Simulation summary

C13H11N3O3S (C2, No. 5) was studied in r²SCAN+rVV10, where its per-atom electron population of the occupied N(2p) states equals 3.3, its occupied N 2p band centre relative to the VBM equals -4.96 eV, its per-atom electron population of the occupied S(3p) states equals 3.8 and its occupied S 3p band centre relative to the VBM equals -4.17 eV.

Pt6AgIn8 (R-3, No. 148) was studied in r2SCAN meta-GGA, where its per-atom electron population of the occupied In(5p) states equals 2.0 and its indium 5p band centre (filled states only, Fermi level at zero) equals -3.81 eV.

Pd5InAs (P4/mmm, No. 123) was studied in r2SCAN meta-GGA, where its per-atom electron population of the occupied As(4s) states equals 1.6, its arsenic 4s band centre (filled states only, Fermi level at zero) equals -12.47 eV, its per-atom electron population of the occupied As(4p) states equals 3.5 and its arsenic 4p band centre (filled states only, Fermi level at zero) equals -4.95 eV.

Y2ZnSnGe (Pmmn) was studied in r2SCAN meta-GGA, where its per-atom electron population of the occupied Y(4d) states equals 2.0, its yttrium 4d band centre (filled states only, Fermi level at zero) equals -2.21 eV, its per-atom electron population of the occupied Zn(3d) states equals 9.9, its zinc 3d band centre (filled states only, Fermi level at zero) equals -7.68 eV, its per-atom electron population of the occupied Sn(5s) states equals 1.5 and its tin 5s band centre (filled states only, Fermi level at zero) equals -7.55 eV.

Within r²SCAN+rVV10, C8H14CuN4O8 (P21/c, No. 14) is found to have a per-atom electron population of the occupied Cu(3d) states of 9.2, an occupied Cu 3d band centre relative to the VBM of -2.00 eV, a per-atom electron population of the occupied C(2p) states of 2.6, an occupied C 2p band centre relative to the VBM of -5.45 eV, a per-atom electron population of the occupied O(2p) states of 4.9 and an occupied O 2p band centre relative to the VBM of -3.93 eV.

BaCu4As2 (R-3m, No. 166) was studied in r2SCAN meta-GGA, where its per-atom electron population of the occupied Ba(5p) states equals 6.0, its barium 5p band centre (filled states only, Fermi level at zero) equals -13.96 eV, its per-atom electron population of the occupied Cu(3d) states equals 9.8, its copper 3d band centre (filled states only, Fermi level at zero) equals -3.12 eV, its per-atom electron population of the occupied As(4s) states equals 1.7 and its arsenic 4s band centre (filled states only, Fermi level at zero) equals -11.45 eV.

HfFe6Al6 (Immm, No. 71) was studied in r2SCAN meta-GGA, where its per-atom electron population of the occupied Hf(5d) states equals 3.2, its hafnium 5d band centre (filled states only, Fermi level at zero) equals -2.52 eV, its per-atom electron population of the occupied Fe(3d) states equals 6.8, its iron 3d band centre (filled states only, Fermi level at zero) equals -2.48 eV, its per-atom electron population of the occupied Al(3p) states equals 2.4 and its aluminum 3p band centre (filled states only, Fermi level at zero) equals -3.66 eV.

Within r²SCAN+rVV10, BaIn3Bi (I4mm, No. 107) is found to have a per-atom electron population of the occupied Ba(5p) states of 6.0, a barium 5p band centre (filled states only, Fermi level at zero) of -14.56 eV, a per-atom electron population of the occupied In(5s) states of 1.2, an indium 5s band centre (filled states only, Fermi level at zero) of -5.40 eV, a per-atom electron population of the occupied In(5p) states of 2.1 and a per-atom electron population of the occupied Bi(6s) states of 1.8.

Within r²SCAN+rVV10, Ti2TeS3 (Pm) is found to have a per-atom electron population of the occupied S(3p) states of 4.6 and a sulfur 3p band centre (filled states only, Fermi level at zero) of -3.58 eV.

In10GaSn4 (I4/m, No. 87) was studied in r2SCAN meta-GGA, where its per-atom electron population of the occupied Ga(4p) states equals 2.2, its gallium 4p band centre (filled states only, Fermi level at zero) equals -3.53 eV, its per-atom electron population of the occupied Sn(5s) states equals 1.4, its tin 5s band centre (filled states only, Fermi level at zero) equals -7.23 eV, its per-atom electron population of the occupied Sn(5p) states equals 2.7 and its tin 5p band centre (filled states only, Fermi level at zero) equals -3.17 eV.

Within r²SCAN+U, Rb3CoO3 (P63/m, No. 176) is found to have a per-atom electron population of the occupied Rb(4p) states of 6.0, an occupied Rb 4p band centre relative to the VBM of -10.48 eV, a per-atom electron population of the occupied Co(3d) states of 6.9, an occupied Co 3d band centre relative to the VBM of -4.26 eV, a per-atom electron population of the occupied O(2p) states of 5.2 and an occupied O 2p band centre relative to the VBM of -1.83 eV.

chondrodite Mg5Si2O8F2 was studied in r2SCAN meta-GGA, where its per-atom electron population of the occupied Si(3p) states equals 0.9, its occupied Si 3p band centre relative to the VBM equals -3.70 eV, its per-atom electron population of the occupied O(2p) states equals 5.3, its occupied O 2p band centre relative to the VBM equals -2.10 eV, its per-atom electron population of the occupied F(2p) states equals 5.8 and its occupied F 2p band centre relative to the VBM equals -3.34 eV.